r2SCAN meta-GGA gives the (As_Si + Pt_Si) complex in Si (silicon) (lowest formation energy configuration for each q) (remark: the spin is unsure) a V_rel (q = -1, E_F = VBM) of 0.6 Å3, a relaxation volume in charge state -1 with the Fermi level at the conduction band minimum of 3.4 Å3, a (dE_f/dε_∥)_min over orientations, (001) biaxial strain, tension positive, q = -1, E_F = E_VBM of -106 meV/%, a largest (most positive) strain derivative of the formation energy among defect orientations, (001) biaxial tension, charge state -1, Fermi level at the valence band maximum of 47 meV/%, a strain sensitivity of the defect formation energy under [110] uniaxial tensile stress, signed minimum over orientations (q = -1, Fermi level at VBM) of -63 meV/% and a formation energy change per unit tensile strain under [110] uniaxial stress, highest value over orientations, q = -1, E_F at the valence band maximum of 74 meV/%.
GGA-PBEsol gives a pair made of a substitutional vanadium impurity at the titanium site and a titanium monovacancy in TiN (titanium nitride) (in the most stable geometry along its diffusion pathway) (remark: a rival form or path lies close; not checked against measurements) a defect relaxation volume of -4.8 Å3.
DD-r2SCAN predicts that the (Ge_Si + N_O) complex in α-quartz silica (space group P3221) (lowest formation energy configuration for each q) (remark: not checked against measurements) has a V_rel (q = +1, E_F = VBM) of 4.5 Å3 and a relaxation volume in charge state +1 with the Fermi level at the conduction band minimum of 25.1 Å3.
r2SCAN meta-GGA predicts that In on Hf's site next to In on Hf's site in monoclinic HfO2 (space group P21/c) (in its lowest form at each charge) (remark: not checked against measurements) has a defect relaxation volume for q = 0 of 6.5 Å3, a formation energy sensitivity to equibiaxial tensile strain in the (001) plane for the defect with charge 0, ∂E_form/∂ε of -120 meV/% and a dE_f/dε (uniaxial stress ∥ [100], tensile ε > 0, q = 0) of -59 meV/%.
r2SCAN meta-GGA gives B_i in AlTiN2 (space group I41/amd) (energetically preferred site, B with 3 N and 1 Al neighbors) (remark: rough, from a coarse k-mesh) a defect relaxation volume of 10.2 Å3.
r2SCAN meta-GGA predicts that the (Al_Si + B_Si) complex in 3C-silicon carbide (lowest formation energy configuration for each q) (remark: the pair may not be bound; not checked against measurements) has a V_rel (q = -2, E_F = VBM) of -2.1 Å3, a relaxation volume in charge state -2 with the Fermi level at the conduction band minimum of -1.2 Å3, a (dE_f/dε_∥)_min over orientations, (001) biaxial strain, tension positive, q = -2, E_F = E_VBM of 35 meV/%, a largest (most positive) strain derivative of the formation energy among defect orientations, (001) biaxial tension, charge state -2, Fermi level at the valence band maximum of 44 meV/%, a strain sensitivity of the defect formation energy under [110] uniaxial tensile stress, signed minimum over orientations (q = -2, Fermi level at VBM) of 17 meV/% and a formation energy change per unit tensile strain under [110] uniaxial stress, highest value over orientations, q = -2, E_F at the valence band maximum of 26 meV/%.
HSE06 hybrid DFT predicts that Sn_i in theta-alumina (in the most stable geometry along its diffusion pathway) (remark: a rival form or path lies close; not checked against measurements) has a defect relaxation volume for q = 0 of 27.2 Å3.
GGA-PBEsol predicts that interstitial Sb in α-quartz GeO2 (space group P3121) (in the lowest form on its migration path) (remark: a rival form or path lies close; not checked against measurements) has a V_rel (q = +3, E_F = VBM) of 19.5 Å3 and a relaxation volume in charge state +3 with the Fermi level at the conduction band minimum of 34.4 Å3.